DFT results

[r2SCAN+rVV10] InNaK2As2 (space group Ibam): hole mass along the a-axis = 0.60 mₑ, m_h* along c = 1.3 mₑ